bare Co(0001), ordered monolayer of the carboxylic acid C19H38O2 (R-COOH → RCOO* + ½ H2, R = octadecyl), 3.81 molecules per nm², 1 per cell | BEEF-vdW on rev-vdW-DF2 geometries (remark: not checked against measurements) | energy change per molecule on reaction of the gas with the uncoated surface (negative if energy is released) -2.03 eV | WF of the uncoated surface 5.13 eV